atomic fluorine adsorbed on ruthenium (0001) with zinc preadsorbed at 13.8 atoms/nm², cell cross-section 1.02 nm^2
functional: rev-vdW-DF2
remark: the surface itself rearranges
q_ads (Bader): -0.74 e
work-function difference between the surface with and without the adsorbate: 0.15 eV
highest harmonic vibrational frequency of the adsorbate: 319 cm⁻¹

COOH adsorbed on Mo(110) precovered with 5.3 Cl per nm², 1.12 nm² cell
functional: rev-vdW-DF2
q_ads (Bader): -1.00 e
work-function difference between the surface with and without the adsorbate: -0.18 eV
highest harmonic vibrational frequency of the adsorbate: 3536 cm⁻¹

SiCl4 adsorbed on bare α-quartz SiO2(0001), closed by siloxane bridges, coverage 0.70 per nm², intact
functional: r²SCAN+rVV10
adsorbate net charge from Bader analysis: 0.01 e
vacuum-level change caused by the adsorbate: 0.00 eV